{"compound": "CuSbTe", "space_group": "Pmn21", "method": "the Boltzmann equation for a metal (on r2SCAN's electron-phonon coupling, with PBEsol's spin-orbit correction)", "electron MFP at 300 K (r²SCAN, incl. SOC correction if any) [nm]": 6.0, "phonon-limited electrical resistivity at 300 K (r2SCAN, including any spin-orbit correction) [μΩ-cm]": 37.63, "300 K resistivity of 8-nm-wide square nanowires from r2SCAN, corrected for spin-orbit interaction where applicable [μΩ-cm]": 49.5, "τ_Drude (300 K, r2SCAN, SOC-corrected where applicable) [fs]": 8.4, "resistivity anisotropy ρ_max/ρ_min": 1.43, "intrinsic (phonon-limited) resistivity along the easy transport direction at 300 K [μΩ-cm]": 33.80}
{"compound": "Sc3Ir3Ge2B", "space_group": "P-62m, hexagonal", "method": "the Boltzmann equation for a metal (on r2SCAN's electron-phonon coupling, with PBEsol's spin-orbit correction)", "electron MFP at 300 K (r²SCAN, incl. SOC correction if any) [nm]": 4.4, "intrinsic (phonon-limited) resistivity ρ at 300 K [μΩ-cm]": 30.39, "300 K resistivity of 8-nm-wide square nanowires from r2SCAN, corrected for spin-orbit interaction where applicable [μΩ-cm]": 12.3, "τ_Drude (300 K, r2SCAN, SOC-corrected where applicable) [fs]": 7.0, "resistivity anisotropy ρ_max/ρ_min (r2SCAN, with any spin-orbit correction)": 21.23, "ρ_ph(300 K) along the best-conducting direction (r2SCAN, SOC-corrected where applicable) [μΩ-cm]": 11.09}